Simulation summary

Formula  Case  Functional  net unpaired spin inside the atomic Voronoi polyhedron [electrons]
hafnon (hafnium(IV) silicate)  H–vacancy complex (H(i)–V(O)), charge -2, spin 1/2, about C1 symmetry, nucleus: Si with 3 O at 1.70 to 1.72 Å, 2.7 Å from the atom with the most spin  DD-PBE0 on HSE06 geometries  0.087